First-principles data

Within r2SCAN+rVV10, Ti(NMe2)4 adsorbed on a free monolayer of MoS2, with one top S in 16 missing (coverage 0.72 per nm², intact) (remark: not checked against measurements; the gap nearly closes, so it's sensitive to the cell and method) is found to have an adsorbate binding energy Eb (more negative = stronger binding) of -0.78 eV.
CHC* → C2* + H* on the Si-terminated tetragonal WSi2(112) surface was studied in harmonic transition-state theory on rev-vdW-DF2 (remark: this method missed its lab check on barriers; a much lower path may exist), where its log10 of the rate constant of the forward reaction in s⁻¹ at 200 °C equals -4.8, its log10 of the rate constant of the forward reaction in s⁻¹ at 300 °C equals -1.6, its log10 of the rate constant of the forward reaction in s⁻¹ at 400 °C equals 0.7 and its log10 of the reverse rate constant in s⁻¹ at 300 °C, per site at unit coverages equals 6.2.
Within HSE06-D3//r2SCAN+rVV10, MoO2Cl2 adsorbate on hydroxylated monoclinic HfO2(-111) with surface densities of 2.3 nm⁻² terminal OH, 2.3 nm⁻² bridging OH and 2.3 nm⁻² H2O (coverage 0.76 per nm², intact) (remark: not checked against measurements; a bond of the surface opens) is found to have an adsorbate binding energy Eb (more negative = stronger binding) of -2.26 eV.
Within PBE0-D3(BJ)//ωB97X-D3(BJ), the gas-phase reaction e + ZrCl(OH) → Zr(OH) + Cl⁺ + 2e (remark: not checked against measurements; a ground state's spin is unsure) is found to have a 0 K thermochemical limit for the reaction of 18.34 eV.
Within r²SCAN, amorphous InGaZnO4 of low density (5.53 g/cm³) (remark: a learned potential made the glass) is found to have a share of linked metal-oxygen polyhedra that share a corner of 80 %, a share of linked metal-oxygen polyhedra that share an edge of 20 % and a share of linked metal-oxygen polyhedra that share a face of 0 %.
CH3OH* → CH2OH* + H* on Rh(111) precovered with 7.0 Cl/nm² (1.01 nm² cell) was studied in harmonic transition-state theory on RPBE//rev-vdW-DF2, where its log10 of the reverse rate constant in s⁻¹ at 300 °C, per site at unit coverages equals 9.5 and its log10 of the reactive sticking probability at 300 °C, assuming no blocking by the layer equals -17.9.
Within optB88-vdW//r2SCAN+rVV10, the reaction EtI → I* + C2H5* (EtI = iodoethane) on amorphous Al2O3 surface with an OH density of 7.2 nm⁻² (1.11 nm² cell) (remark: r2SCAN+rVV10 missed its lab check on barriers; one patch of a glass that a learned potential made; other bonds change too; the slab has a lower form) is found to have a transition-state energy relative to the adsorbed state of 1.33 eV and an ETS relative to the separated reactants of 0.57 eV.
The reaction O(g) → O(surface) on copper (110) surface, bare before adsorption, with 8.4 × 10¹⁴ O atoms/cm² adsorbed (0.72 nm² cell) was studied in RPBE//r2SCAN+rVV10 (remark: r2SCAN+rVV10 missed its lab check; a rebuilt layer, which a real surface needn't reach), where its avg. reaction energy, zero to current coverage equals -4.28 eV.
the gas-phase dissociation RuEt(CO)⁺ (rearranged) → RuEt⁺ (rearranged) + CO was studied in ωB97M-V//ωB97X-D3(BJ) (remark: not checked against measurements; unsure, as CCSD(T) disagrees; a ground state's spin is unsure), where its dissociation energy D_0 equals 1.77 eV.
Within HSE06 on r2SCAN+rVV10 geometries, polar orthorhombic (Pca21) ZrO2 with Ga on 6.25% of the cation sites and Nb on 6.25% of the cation sites (stress-free, one quasi-random Zr28Ga2Nb2O64 cell, uniform polarization reversal with the polar and spacer layers swapping roles) (remark: not checked against measurements; the band's highest image may be no saddle; may be too low, as this method's own top may lie elsewhere; another path to the same state is lower) is found to have a ferroelectric switching barrier of 17.8 meV per formula unit.
B_Si-Fe_i in diamond cubic Si [Fd-3m, no. 227] (charge 0, C3v symmetry, local vibrational mode: the 2nd highest of 2 found about its light atoms, 2-fold degenerate) was studied in PBEsol at r2SCAN's lattice (remark: further local modes may be missing), where its harmonic wavenumber for a supercell of 64 lattice sites with single-k-point sampling equals 558 cm⁻¹.
Within harmonic transition-state theory on rev-vdW-DF2, the decomposition of the BCl adsorbate to B and Cl adatoms on molybdenum (110) (remark: this method missed its lab check on barriers) is found to have a log10 of the rate constant of the forward reaction in s⁻¹ at 200 °C of 8.1, a log10 of the rate constant of the forward reaction in s⁻¹ at 300 °C of 8.8, a log10 of the rate constant of the forward reaction in s⁻¹ at 400 °C of 9.2 and a log10 of the reverse rate constant in s⁻¹ at 300 °C, per site at unit coverages of 3.5.